Q: What does hybrid DFT (HSE06) give for YRb$_{3}$I$_{6}$ (R$\bar{3}$)?
A: The volume per atom is 52.4 Å³/atom.

Task: estimate the DFT (r2SCAN) result for CaInO2I (C2/m).
Answer: enthalpy of formation -2.17 eV atom⁻¹

Task: estimate the hybrid DFT (HSE06) result for B$_{2}$NP (P$\bar{4}$m2) (+1.5% biaxial strain in the (110) plane).
Answer: computed VBM–CBM gap 2.06 eV

Q: What does rVV10 give for Hg$_{2}$AsI$_{2}$ (P$\bar{1}$)?
A: The polycrystalline transverse sound velocity is 1.063 km s⁻¹ and the Debye characteristic temperature from elastic data is 109.0 K.

Task: estimate the DFT (LDA) result for Cu$_{3}$SrBa$_{2}$O$_{6}$ (C2/m).
Answer: average DOS within approximately ±0.4 eV of the Fermi level 0.328 states/eV per atom

Task: estimate the DFT-PBEsol result for MgAs2 (Pna21).
Answer: harmonic mean of the directional hole effective masses 0.799 m₀, arithmetic mean of the Voigt and Reuss shear moduli 16.34 GPa, Young's modulus E in the Hill approximation 43.74 GPa, Poisson's ratio from the Hill-averaged bulk and shear moduli 0.338 and polycrystalline P-wave velocity 4.307 km s⁻¹

Task: estimate the SevenNet-0 (machine-learned potential) result for Ga$_{2}$Ba$_{3}$O$_{6}$ (I4/mmm).
Answer: volume per atom 16.1 Å³/atom

Task: estimate the DD-RSH-CAM result for CdCa$_{2}$O$_{3}$ (P$\bar{3}$m1) (on the lattice of Sr2CdO3).
Answer: computed smallest direct gap 4.108 eV

Q: What does MS1 give for YLaSbTe (R3m)?
A: The enthalpy of formation is -1.46 eV atom⁻¹.

Q: What does HSE12s give for Ir$_{2}$ZrHfCa (I$\bar{4}$m2)?
A: The average DOS within approximately ±0.4 eV of the Fermi level is 0.539 states/eV per atom and the enthalpy of mixing ΔH$_{mix}$ from the I4/mmm end members CaHf$_{2}$Ir$_{2}$ and CaZr$_{2}$Ir$_{2}$ is 0.571 meV/atom.

Task: estimate the r2SCAN+D4 result for AlAuCu$_{6}$ (P$\bar{6}$m2) (remark: doubtful).
Answer: average DOS within approximately ±0.2 eV of the Fermi level 0.235 states/eV per atom

Task: estimate the DFT (r2SCAN) result for ZnTaHf (Ima2).
Answer: electrical resistivity at 300 K 53.9 μΩ cm

Task: estimate the PET-OMat-S+D3(BJ) (machine-learned potential) result for Ga$_{3}$Pt$_{2}$PdZr$_{3}$Li$_{3}$ (Imm2).
Answer: K$_{0}$ 135 GPa

Task: estimate the DFT (r2SCAN) result for Pb2Ti3O8 (C2/m).
Answer: volume per atom 13.9 Å³/atom

Q: What does PET-OMat-S (machine-learned potential) give for HfSnSi$_{2}$O$_{8}$ (Cmmm)?
A: The wavenumber of the lowest-lying optical phonon at the Brillouin zone centre (negative if imaginary) is 84.52 cm⁻¹, the κ$_{l}$,avg (300 K) is 11.13 W/m-K and the average κ$_{L}$ at 300 K (isotopically pure) is 11.30 W/m-K.

Task: estimate the TM result for HfSeH$_{2}$ (R3m).
Answer: volume per atom 11.7 Å³/atom

Task: estimate the hybrid DFT (HSE06) result for Al3N2As (P3m1) (on the lattice of Ga3N2As).
Answer: computed VBM–CBM gap 0.00 eV

Task: estimate the WC result for Au$_{2}$Ni$_{4}$MnMgN$_{2}$ (I4/mmm) (remark: not the ground state).
Answer: net magnetization 0.35 Bohr magnetons per atom

Q: What does DD-r2SCANH+SOC give for CaY2O4 (Fd-3m)?
A: The computed smallest direct gap is 7.266 eV.

Task: estimate the MACE-MPA-0 (machine-learned potential) result for Al$_{4}$Mo$_{2}$Y (I4/mmm).
Answer: volume per atom 17.6 Å³/atom

Task: estimate the hybrid DFT (HSE06) result for Ni$_{6}$SiAs (P4/mmm).
Answer: wavenumber of the lowest-lying optical phonon at the Brillouin zone centre (negative if imaginary) 118.2 cm⁻¹

Task: estimate the DFT-PBEsol result for Cd$_{4}$PbSeTe$_{4}$ (R3m).
Answer: electron effective mass 0.28 m₀

Q: What does N12 give for MgAl2Te4 (I-4)?
A: The volume per atom is 31.9 Å³/atom.

Q: What does DFT (r2SCAN) give for In5AlN3P3 (P3m1) (remark: without LO-TO splitting)?
A: The highest phonon wavenumber at q = 0 (without LO–TO splitting) is 699 cm⁻¹.